BiAsTe3 (R3m), temperature: 600, bands: hse06, carriers: holes, doping: 19
functional: r2SCAN's bands fitted to HSE06's (with spin-orbit coupling)
band gap of the bands used, in HSE06 with spin-orbit coupling: 0.09 eV

zirconium dibromide (ZrBr2) (P6_3/mmc), temperature: 900, bands: hse06, carriers: holes, doping: 19
functional: r2SCAN's bands fitted to HSE06's (with spin-orbit coupling)
band gap of the bands used, in HSE06 with spin-orbit coupling: 1.08 eV

RaPo (Fm-3m), temperature: 600, bands: hse06, carriers: electrons, doping: 19
functional: r2SCAN's bands fitted to HSE06's (with spin-orbit coupling)
band gap of the bands used, in HSE06 with spin-orbit coupling: 1.41 eV

AlNaAs4 (Pnma), temperature: 600, bands: hse06, carriers: electrons, doping: 19
functional: r2SCAN's bands fitted to HSE06's (with spin-orbit coupling)
band gap of the bands used, in HSE06 with spin-orbit coupling: 0.77 eV